- interstitial F near the a-Al<sub>2</sub>O<sub>3</sub>/a-InGaZn<sub>4</sub>O<sub>7</sub> interface, defect bonded to 1 In and 1 Zn at q = +1 and to 1 In and 1 Zn at q = -1, located in amorphous InGaZn<sub>4</sub>O<sub>7</sub> 7.0 Å from interface 1: HISS (remark: one site in one model; involves a charge at which the stack's own anions bond to each other; the same calculation in HSE06 missed its lab check) trap energy E<sub>T</sub> − E<sub>V</sub> for the +1/-1 transition, with respect to the a-InGaZn<sub>4</sub>O<sub>7</sub> valence band 1.76 eV
- interstitial O near the a-HfO<sub>2</sub>/a-InGaZn<sub>4</sub>O<sub>7</sub> interface, distance to interface 1 = 2.4 Å, in a-HfO<sub>2</sub>, local coordination 3 Hf + 1 O at q = +2, 4 Hf at q = -2: HISS (remark: one site in one model; the defect moves or rebonds away from this site; the same calculation in HSE06 missed its lab check) trap energy E<sub>T</sub> − E<sub>V</sub> for the +2/0 transition, with respect to the a-InGaZn<sub>4</sub>O<sub>7</sub> valence band 1.69 eV